According to LDA, Pb on the Si site in tetragonal Ir3Si [I4/mcm, No. 140] (sublattice concentration 1/8) has a N(E) within ~0.4 eV of E_F of 0.629 states/eV per atom. At the HSEsol level, a neutral Nb vacancy (next to 1 Pd and 7 Ta) in orthorhombic Nb6PdTa5 [Immm, No. 71] (24-site supercell) shows a N(E) within ~0.4 eV of E_F of 0.883 states/eV per atom. At the HSE06+D3(BJ) level, I on the Se site in triclinic MoNbS3Se [P1, No. 1] (sublattice concentration 1/6) shows a N(E) within ~0.4 eV of E_F of 0.321 states/eV per atom. At the r2SCAN level, Ti on the vanadium site (site 1 of 3) in orthorhombic Rh4RuV3 [Amm2, No. 38] (sublattice concentration 1/12) (remark: doubtful: the cells may be in different spin or electronic states, so their differences needn't come from the stated change) shows a N(E) within ~0.4 eV of E_F of 0.817 states/eV per atom and a total spin magnetic moment of the cell of 8.969 μB. At the PBEsol level, F on the O site (site 4 of 8) in monoclinic HfO8Ta2Ti [Cm, No. 8] (sublattice concentration 1/24) shows a N(E) within ~0.4 eV of E_F of 0.196 states/eV per atom. At the AM05 level, trigonal niobium diboride [P-3m1, No. 164] shows a N(E) within ~0.4 eV of E_F of 0.342 states/eV per atom. At the mBEEF level, a neutral Cr-on-Sc antisite in monoclinic CCr2Sc2Si2 [C2/m, No. 12] (28-site supercell) (remark: doubtful) shows a N(E) within ~0.4 eV of E_F of 0.461 states/eV per atom, a spin polarization near the Fermi level of 8.13 %, a total spin magnetic moment of the cell of 2.856 μB and a maximum spin magnetic moment on a single atom of 3.336 μB. According to HISS, a neutral Pd vacancy (next to 4 Mg, 4 Pd and 4 Pt) in orthorhombic Mg2Pd3Pt [Cmmm, No. 65] (36-site supercell) has a N(E) within ~0.4 eV of E_F of 0.284 states/eV per atom. According to PBEsol, orthorhombic CuIr2Pd [F222, No. 22] has a N(E) within ~0.4 eV of E_F of 0.897 states/eV per atom, a G_Hill of 115.8 GPa, a modulus of elasticity (Hill average) of 306.2 GPa, a Hill-averaged Poisson ratio of 0.322, an aggregate compressional wave velocity V_P of 5.083 km/s and a transverse acoustic velocity v_T in polycrystalline form of 2.608 km/s. At the r²SCAN+rVV10+SOC level, ScCu4ZnAl2 [P4/mmm] shows a N(E) within ~0.4 eV of E_F of 0.357 states/eV per atom. At the PBEsol level, Au on the Fe site in rhombohedral FeMn3Si4 [R3, No. 146] (sublattice concentration 1/4) shows a N(E) within ~0.4 eV of E_F of 0.821 states/eV per atom, a spin polarization near the Fermi level of -15.41 %, a total spin magnetic moment of the cell of 8.739 μB and a maximum spin magnetic moment on a single atom of 0.836 μB. According to PBEsol, hexagonal Ga2NiSc6 [P-62m, No. 189] has a N(E) within ~0.4 eV of E_F of 1.297 states/eV per atom, a spin polarization near the Fermi level of 5.14 % and a maximum spin magnetic moment on a single atom of 0.177 μB. At the HISS level, tetragonal AuCu2In [I-4m2, No. 119] shows a N(E) within ~0.4 eV of E_F of 0.225 states/eV per atom. According to HSE06, a neutral S vacancy (site 5 of 5) in Mo3ReS5Se3 [Cm] (24-atom cell) has a N(E) within ~0.4 eV of E_F of 0.289 states/eV per atom. According to LDA, hexagonal Au2MgScSi2 [P-6m2, No. 187] has a N(E) within ~0.4 eV of E_F of 0.314 states/eV per atom. At the optB88-vdW level, In substituting for Hf in Co2HfSi2 [I4/mmm] (1 in 5) shows a N(E) within ~0.4 eV of E_F of 0.569 states/eV per atom. According to r²SCAN-L, Ti on the Al site (site 1 of 2) in D022 tantalum trialuminide (sublattice concentration 1/27) has a N(E) within ~0.4 eV of E_F of 0.238 states/eV per atom. According to r²SCAN+rVV10, cubic NiPd7 [Fm-3m, No. 225] has a N(E) within ~0.4 eV of E_F of 1.250 states/eV per atom, a spin polarization near the Fermi level of -48.87 % and a maximum spin magnetic moment on a single atom of 1.128 μB. At the r2SCAN level, Ga on the Co site in trigonal Al11Co [P-3m1, No. 164] (sublattice concentration 1/4) shows a N(E) within ~0.4 eV of E_F of 0.402 states/eV per atom, a spin polarization near the Fermi level of -3.37 % and a maximum spin magnetic moment on a single atom of 0.687 μB. At the HSE06 level, La5P4S [C2/m] shows a N(E) within ~0.4 eV of E_F of 0.190 states/eV per atom. According to SG4, In on the Rh site in tetragonal RhV [P4/mmm, No. 123] (sublattice concentration 1/16) has a N(E) within ~0.4 eV of E_F of 1.004 states/eV per atom. At the r2SCAN level, a neutral Co-on-Nb antisite (next to 12 Co, 3 Nb and 1 Ta) in TaNb3Co8 [P3m1] (36-atom cell) shows a N(E) within ~0.4 eV of E_F of 1.126 states/eV per atom, a spin polarization near the Fermi level of -23.30 %, a total spin magnetic moment of the cell of 44.44 μB and a maximum spin magnetic moment on a single atom of 1.806 μB. According to r2SCAN, trigonal AgCuSr6 [P-31c, No. 163] has a N(E) within ~0.4 eV of E_F of 0.892 states/eV per atom. At the r2SCAN level, tetragonal AlAs4InSb2 [I-4, No. 82] shows a N(E) within ~0.4 eV of E_F of 0.391 states/eV per atom.